According to GGA-PBE, SnSi5C4Ge2 in P3m1 (ε_biax = +1.5% in the (10-10) plane, all other strains zero) has an average nearest-neighbor distance of 2.008 Å, a smallest first-neighbour distance of carbon of 1.887 Å and a longest C–X distance (X = first-shell neighbor) of 2.080 Å. At the GGA-PBEsol level, Hf3Mo2WC3N3 in P31m (+2% biaxial strain in the (0001) plane, other dimensions held) shows an average nearest-neighbor distance of 2.221 Å, a smallest first-neighbour distance of tungsten of 2.175 Å and a longest W–X distance (X = first-shell neighbor) of 2.204 Å. At the GGA-PBEsol level, CoNiSi4 in C2/m (ε_biax = -2.4% in the (001) plane, all other strains zero) shows an average nearest-neighbor distance of 2.257 Å, a smallest first-neighbour distance of nickel of 2.264 Å and a longest Ni–X distance (X = first-shell neighbor) of 2.314 Å. At the GGA-PBEsol level, TiTaCo2Al8 in Imm2 (ε_biax = +3% in the (001) plane, all other strains zero) shows an average nearest-neighbor distance of 2.612 Å, a smallest first-neighbour distance of titanium of 2.680 Å and a longest Ti–X distance (X = first-shell neighbor) of 3.140 Å. According to GGA-PBEsol, Ge3Pb5O8 in Imm2 (lattice fixed to that of Cd3Pb5O8) has an average nearest-neighbor distance of 2.218 Å and an average distance from the Ge site to its 4 nearest neighbors of 2.138 Å. According to GGA-PBE, Ni2GeSi in Pmc21 (+3% uniaxial strain along [001], other dimensions held) has an average nearest-neighbor distance of 2.339 Å, a smallest first-neighbour distance of silicon of 2.311 Å and a longest Si–X distance (X = first-shell neighbor) of 2.831 Å. According to GGA-PBEsol, RuAl3 in Cmmm (lattice fixed to that of AgAl3) has an average nearest-neighbor distance of 2.842 Å and an average distance from the Ru site to its 12 nearest neighbors of 2.847 Å. At the GGA-PBEsol level, Ge3Si5 in Cm (uniaxially strained by +1.5% along [100], zero transverse strain) shows an average nearest-neighbor distance of 2.386 Å, a smallest first-neighbour distance of silicon of 2.375 Å and a longest Si–X distance (X = first-shell neighbor) of 2.425 Å. According to GGA-PBEsol, Li2CuN in P3m1 (uniaxially strained by +4.5% along [11-20], zero transverse strain) has an average nearest-neighbor distance of 1.978 Å, a smallest first-neighbour distance of lithium of 1.898 Å and a longest Li–X distance (X = first-shell neighbor) of 2.556 Å. According to GGA-PBEsol, TaTi3Si4 in Pmmm (lattice fixed to that of ZrTi3Si4) has an average nearest-neighbor distance of 2.647 Å and an average distance from the Ta site to its 12 nearest neighbors of 2.786 Å. At the GGA-PBE level, TiIr2NiSi4 in Pm (shear strain of +3.38% between the [100] and [010] directions) shows an average nearest-neighbor distance of 2.355 Å, a smallest first-neighbour distance of iridium of 2.322 Å and a longest Ir–X distance (X = first-shell neighbor) of 2.727 Å. According to GGA-PBE, Sn5SeTe4 in C2/m (lattice fixed to that of Pb5SeTe4) has an average nearest-neighbor distance of 3.202 Å and an average distance from the Sn site to its 6 nearest neighbors of 3.249 Å. According to GGA-PBEsol, BAlP2 in P-4m2 (shear strain of +3% between the [110] and [001] directions) has an average nearest-neighbor distance of 2.101 Å, a smallest first-neighbour distance of aluminum of 2.306 Å and a longest Al–X distance (X = first-shell neighbor) of 2.326 Å. At the GGA-PBEsol level, Si3As4 in P31c (ε_biax = -3.6% in the (0001) plane, all other strains zero) shows an average nearest-neighbor distance of 2.346 Å, a smallest first-neighbour distance of arsenic of 2.330 Å and a longest As–X distance (X = first-shell neighbor) of 2.417 Å. At the GGA-PBEsol level, a sheet of magnesium diiodide (-0.8% in-plane uniaxial strain perpendicular to the shortest lattice vector) shows an average nearest-neighbor distance of 2.898 Å, a thickness t measured between outermost atomic centres of 3.345 Å, a smallest first-neighbour distance of iodine of 2.898 Å, a longest I–X distance (X = first-shell neighbor) of 2.909 Å and a lateral strain ε_lat (in-plane) of 0.220 %. According to GGA-PBEsol, SrMg2N2 in P4mm (uniaxially strained by -1.5% along [100], zero transverse strain) has an average nearest-neighbor distance of 2.138 Å, a smallest first-neighbour distance of nitrogen of 2.020 Å and a longest N–X distance (X = first-shell neighbor) of 2.223 Å.